rev-vdW-DF2 run on GeSi5N8 (Pm), Bi substituting for Si (site 5 of 5), 1 in 15 finished: M_tot per cell = 0.999 μB, maximum site-projected spin moment = 0.176 μB
PW91 run on MoWO6 (P4mm), N substituting for O (next to 1 W), 1 in 24 finished: M_tot per cell = 0.999 μB, maximum site-projected spin moment = 0.374 μB
DFT (PBEsol) run on Ge2Si5 (Imm2, No. 44), Cu_i^×, 28-atom cell (remark: doubtful) finished: M_tot per cell = 0.019 μB, maximum site-projected spin moment = 0.003 μB
DFT (PBE) run on LiInTe2 (P3m1, No. 156), V_In^×, 36-atom cell (remark: doubtful) finished: M_tot per cell = 0.416 μB, maximum site-projected spin moment = 0.027 μB
AM05 run on Sc2YAl2N5 (R-3m, No. 166), C_N (next to 3 Al and 3 Sc), 20% C (remark: doubtful) finished: M_tot per cell = 0.275 μB, maximum site-projected spin moment = 0.159 μB
DFT (PBE) run on cubic perovskite RbMgF3 (Pm-3m, No. 221), V_Rb^×, 35-atom cell finished: M_tot per cell = 1 μB, maximum site-projected spin moment = 0.055 μB
revPBE run on ReSTe (I-4m2, No. 119), In_Re, 1 in 8 (remark: doubtful: the moment doesn't fit the electron count, so bands are partly filled on this k-mesh) finished: M_tot per cell = 0.777 μB, maximum site-projected spin moment = 0.309 μB
HSEsol run on Pb3ZrTi2O9 (P4mm), F substituting for O (site 6 of 6), 1 in 18 (remark: doubtful) finished: M_tot per cell = 0.243 μB, maximum site-projected spin moment = 0.147 μB
DFT (PBEsol) run on PbZr3O4F6 (Fm-3m, No. 225), V_Zr^×, 28-atom cell (remark: doubtful) finished: M_tot per cell = 0.001 μB, maximum site-projected spin moment = 0.000 μB
DFT (PBE) run on Al6Sb4AsP (P2), Sn substituting for Sb (site 1 of 2), 1 in 8 (remark: doubtful) finished: M_tot per cell = 0.163 μB, maximum site-projected spin moment = 0.036 μB
DFT (PBE) run on MgZnO2 (P-6m2, No. 187), N_O (next to 3 Mg and 2 Zn), 25% N (remark: doubtful: the moment doesn't fit the electron count, so bands are partly filled on this k-mesh) finished: M_tot per cell = 0.885 μB, maximum site-projected spin moment = 0.556 μB
DFT (PBE) run on Sc2GaAlO6 (R3, No. 146), Sn_Al, 1 in 4 finished: M_tot per cell = 0.933 μB, maximum site-projected spin moment = 0.588 μB
DFT (PBEsol) run on Pt3ZnO6 (Cmmm, No. 65), V_Pt^× (4-fold site), 30-atom cell (remark: doubtful) finished: M_tot per cell = 0.150 μB, maximum site-projected spin moment = 0.018 μB
DFT (PBEsol) run on half-Heusler LiMgBi (F-43m, No. 216), Li_Mg^×, 24-atom cell (remark: doubtful) finished: M_tot per cell = 0.260 μB, maximum site-projected spin moment = 0.017 μB
r2SCAN meta-GGA run on GaAl5N6 (Cm, No. 8), V_N^× (site 3 of 6), 36-atom cell finished: M_tot per cell = 1 μB, maximum site-projected spin moment = 0.046 μB
DFT-LDA run on Al4P3As (Cm, No. 8), V_Al^× (site 2 of 4), 32-atom cell (remark: doubtful) finished: M_tot per cell = 0.082 μB, maximum site-projected spin moment = 0.013 μB